DFT results

ZrTaSn2S4Se4 (C2/m) / r²SCAN / density of electronic states g(E) within roughly 0.4 eV on either side of the Fermi level: 0.231 states/eV per atom
SrPt$_3$P (I4mm) / rev-vdW-DF2 / formation energy per atom: -0.80 eV/atom
Ga$_7$As$_6$N (I$\bar{4}$m2) / r²SCAN / volume: 20.8 A^3/atom
B2PAs (P-4m2), at 4 GPa / LDA (remark: without LO-TO splitting) / highest phonon wavenumber at q = 0 (without LO–TO splitting): 788 cm-1
TiMnGa (I4mm) / PBEsol / computed lowest direct bandgap: 0.521 eV
Mg$_2$HgZnTe$_4$ (Pmm2), +1.6% (100) biaxial strain, out-of-plane dimension fixed / PBEsol (remark: without LO-TO splitting) / highest phonon wavenumber at q = 0 (without LO–TO splitting): 251 cm-1
Hf$_5$Cu (P4/mmm) / HSE06 / lowest optical phonon frequency at Γ (imaginary shown as negative): 52.02 cm-1
Ni4Au (R-3m), at 2 GPa / LDA / computed electronic band gap: 0.00 eV
AcAg2BS4 (I222), -1.2% uniaxial strain along [100] / PBEsol / computed electronic band gap: 0.47 eV
CsNO$_2$ (Amm2) / PBEsol / volume: 19.9 A^3/atom
Li$_2$MgGeTe$_4$ (I$\bar{4}$) / mBEEF / volume: 31.4 A^3/atom
SrAuAs (P6$_3$/mmc) / r²SCAN+rVV10 / formation energy per atom: -1.06 eV/atom
Sc2In2GaN5 (R3m) / HSE06 / computed lowest direct bandgap: 2.946 eV
inverse Heusler Fe$_2$NiSi / r²SCAN / lowest optical phonon frequency at Γ (imaginary shown as negative): 248.0 cm-1
CsK$_2$Ac$_3$Te$_6$ (C2/m) / PBEsol / formation energy per atom: -1.45 eV/atom
Ga$_2$AlNP$_2$ (Imm2), under 2 GPa / r²SCAN (remark: without LO-TO splitting) / highest phonon wavenumber at q = 0 (without LO–TO splitting): 545 cm-1